DFT results

Q: What does r²SCAN on r²SCAN+rVV10 geometries give for a Cl atom (in a molecule with no bond to the surface; bonded to Si; one of 6 alike) of intact adsorbed Si2Cl6 on bare Ir(111) (coverage 0.98 per nm²) (remark: at best metastable, as a reacted form is lower)?
A: The initial-state Bader charge of Cl (no core hole) is -0.73 e, the atoms-in-molecules (AIM) charge on Cl with the core vacancy present and its charge counted is -0.04 e, the number of electrons gained by the adsorbate on core-hole formation from Bader analysis, which overestimates the charge transfer is 0.35 and the spread of initial-state Cl 2p3/2 binding-energy shifts over like sites (maximum minus minimum) is 0.19 eV.

Q: What does r²SCAN on r²SCAN+rVV10 geometries give for a Cl atom (bonded to Mo; one of 2 alike) of intact adsorbed MoOCl4 on hydroxylated monoclinic ZrO$_2$($\bar{1}$11) surface (4.5 bridging OH/nm²) (surface coverage 0.75 nm⁻²) (remark: a bond of the surface opens)?
A: The initial-state Bader charge of Cl (no core hole) is -0.50 e, the atoms-in-molecules (AIM) charge on Cl with the core vacancy present and its charge counted is 0.09 e, the number of electrons gained by the adsorbate on core-hole formation from Bader analysis, which overestimates the charge transfer is 0.24 and the spread of initial-state Cl 2p3/2 binding-energy shifts over like sites (maximum minus minimum) is 0.18 eV.

Q: What does r²SCAN on r²SCAN+rVV10 geometries give for a Cl atom (bonded to Hf, and to La of the surface) of intact adsorbed HfCl4 on hydroxylated hexagonal La$_2$O$_3$(0001) (10.0 OH/nm²) (surface coverage 0.83 nm⁻²) (remark: one of several forms of this termination; the surface is metastable, as it has a lower form; a bond of the surface opens; a little less sure, as it converged slowly)?
A: The atoms-in-molecules (AIM) charge on Cl with the core vacancy present and its charge counted is 0.03 e and the number of electrons gained by the adsorbate on core-hole formation from Bader analysis, which overestimates the charge transfer is 0.16.

Q: What does r²SCAN on r²SCAN+rVV10 geometries give for a Cl atom (bonded to Ge of the surface) of the adsorbed product of the step TiCl4 → TiCl3* + Cl* on adsorbate-free Ge(100) with buckled Ge-Ge dimers in a p(2×2) arrangement (surface coverage 0.78 nm⁻²) (remark: the product may have lower forms)?
A: The initial-state Bader charge of Cl (no core hole) is -0.56 e, the atoms-in-molecules (AIM) charge on Cl with the core vacancy present and its charge counted is 0.07 e and the number of electrons gained by the adsorbate on core-hole formation from Bader analysis, which overestimates the charge transfer is 0.29.